Computed values

FePdAu (space group Cmcm, orthorhombic)
functional: r2SCAN
Drude plasma frequency: 6.17 eV
v_F,rms: 5.62 ×10⁵ m/s
product of electrical resistivity ρ and carrier mean free path λ: 9.93 ×10⁻¹⁶ Ω m²
minimum plasma frequency: 5.79 eV
plasma frequency along the direction where it is highest: 6.60 eV
ρλ along the most favorable axis: 7.66 ×10⁻¹⁶ Ω m²

HfPtGa6 (space group R-3m, rhombohedral)
functional: r2SCAN
Drude plasma frequency: 4.69 eV
v_F,rms: 7.27 ×10⁵ m/s
product of electrical resistivity ρ and carrier mean free path λ: 17.3 ×10⁻¹⁶ Ω m²
minimum plasma frequency: 4.13 eV
plasma frequency along the direction where it is highest: 4.94 eV
ρλ along the most favorable axis: 15.2 ×10⁻¹⁶ Ω m²

Hf2Pt3Zn (space group P4mm, tetragonal)
functional: r2SCAN
Drude plasma frequency: 4.01 eV
v_F,rms: 5.93 ×10⁵ m/s
product of electrical resistivity ρ and carrier mean free path λ: 18.9 ×10⁻¹⁶ Ω m²
minimum plasma frequency: 2.89 eV
plasma frequency along the direction where it is highest: 4.46 eV
ρλ along the most favorable axis: 15.2 ×10⁻¹⁶ Ω m²

V5Cr4Au (space group P4/mmm)
functional: r2SCAN
Drude plasma frequency: 3.68 eV
v_F,rms: 2.91 ×10⁵ m/s
product of electrical resistivity ρ and carrier mean free path λ: 12.3 ×10⁻¹⁶ Ω m²
minimum plasma frequency: 3.03 eV
plasma frequency along the direction where it is highest: 3.96 eV
ρλ along the most favorable axis: 10.8 ×10⁻¹⁶ Ω m²

La5Ru3 (space group P-1, triclinic)
functional: r2SCAN
Drude plasma frequency: 2.02 eV
v_F,rms: 2.37 ×10⁵ m/s
product of electrical resistivity ρ and carrier mean free path λ: 30.8 ×10⁻¹⁶ Ω m²
minimum plasma frequency: 1.87 eV
plasma frequency along the direction where it is highest: 2.11 eV
ρλ along the most favorable axis: 28.2 ×10⁻¹⁶ Ω m²

Mg2In3Sn3 (space group Pmmm, orthorhombic)
functional: r2SCAN
Drude plasma frequency: 7.88 eV
v_F,rms: 12.1 ×10⁵ m/s
product of electrical resistivity ρ and carrier mean free path λ: 10.1 ×10⁻¹⁶ Ω m²
minimum plasma frequency: 7.42 eV
plasma frequency along the direction where it is highest: 8.37 eV
ρλ along the most favorable axis: 8.93 ×10⁻¹⁶ Ω m²

La8Sb3AsTe4 (space group R-3m, rhombohedral)
functional: r2SCAN+rVV10
Drude plasma frequency: 3.36 eV
v_F,rms: 5.74 ×10⁵ m/s
product of electrical resistivity ρ and carrier mean free path λ: 26.4 ×10⁻¹⁶ Ω m²
minimum plasma frequency: 3.24 eV
plasma frequency along the direction where it is highest: 3.41 eV
ρλ along the most favorable axis: 25.7 ×10⁻¹⁶ Ω m²

Sr2Pt4AuSn3 (space group P-4m2, tetragonal)
functional: r2SCAN
Drude plasma frequency: 4.71 eV
v_F,rms: 6.63 ×10⁵ m/s
product of electrical resistivity ρ and carrier mean free path λ: 15.0 ×10⁻¹⁶ Ω m²
minimum plasma frequency: 3.47 eV
plasma frequency along the direction where it is highest: 5.22 eV
ρλ along the most favorable axis: 12.2 ×10⁻¹⁶ Ω m²

Zr3TiNb3N8 (space group R-3m, rhombohedral)
functional: r2SCAN
Drude plasma frequency: 5.10 eV
v_F,rms: 5.38 ×10⁵ m/s
product of electrical resistivity ρ and carrier mean free path λ: 11.2 ×10⁻¹⁶ Ω m²
minimum plasma frequency: 4.32 eV
plasma frequency along the direction where it is highest: 5.45 eV
ρλ along the most favorable axis: 10.2 ×10⁻¹⁶ Ω m²

AuHg3Br (space group R-3m, rhombohedral)
functional: r2SCAN+rVV10
Drude plasma frequency: 4.20 eV
v_F,rms: 11.0 ×10⁵ m/s
product of electrical resistivity ρ and carrier mean free path λ: 31.1 ×10⁻¹⁶ Ω m²
minimum plasma frequency: 3.80 eV
plasma frequency along the direction where it is highest: 4.90 eV
ρλ along the most favorable axis: 22.3 ×10⁻¹⁶ Ω m²

SrAcB12 (space group Fm-3m)
functional: r2SCAN
Drude plasma frequency: 4.25 eV
v_F,rms: 10.2 ×10⁵ m/s
product of electrical resistivity ρ and carrier mean free path λ: 27.9 ×10⁻¹⁶ Ω m²

Pt6AgSb (space group Fm-3m, cubic)
functional: r2SCAN
Drude plasma frequency: 4.15 eV
v_F,rms: 4.23 ×10⁵ m/s
product of electrical resistivity ρ and carrier mean free path λ: 13.6 ×10⁻¹⁶ Ω m²

Ni2Pt6Zn (space group P42/mnm, tetragonal)
functional: r2SCAN
Drude plasma frequency: 4.28 eV
v_F,rms: 3.81 ×10⁵ m/s
product of electrical resistivity ρ and carrier mean free path λ: 11.2 ×10⁻¹⁶ Ω m²
minimum plasma frequency: 4.17 eV
plasma frequency along the direction where it is highest: 4.49 eV
ρλ along the most favorable axis: 10.0 ×10⁻¹⁶ Ω m²

Y3NiRh2In3 (space group P-62m, hexagonal)
functional: r2SCAN
Drude plasma frequency: 3.57 eV
v_F,rms: 4.25 ×10⁵ m/s
product of electrical resistivity ρ and carrier mean free path λ: 18.3 ×10⁻¹⁶ Ω m²
minimum plasma frequency: 2.66 eV
plasma frequency along the direction where it is highest: 4.90 eV
ρλ along the most favorable axis: 10.9 ×10⁻¹⁶ Ω m²

Sc2Rh5B2P (space group P4/mbm, tetragonal)
functional: r2SCAN
Drude plasma frequency: 3.68 eV
v_F,rms: 5.34 ×10⁵ m/s
product of electrical resistivity ρ and carrier mean free path λ: 20.6 ×10⁻¹⁶ Ω m²
minimum plasma frequency: 2.07 eV
plasma frequency along the direction where it is highest: 5.67 eV
ρλ along the most favorable axis: 8.85 ×10⁻¹⁶ Ω m²

HfAg4Zn5 (space group P4/mmm, tetragonal)
functional: r2SCAN
Drude plasma frequency: 6.37 eV
v_F,rms: 8.59 ×10⁵ m/s
product of electrical resistivity ρ and carrier mean free path λ: 11.1 ×10⁻¹⁶ Ω m²
minimum plasma frequency: 5.41 eV
plasma frequency along the direction where it is highest: 6.81 eV
ρλ along the most favorable axis: 9.57 ×10⁻¹⁶ Ω m²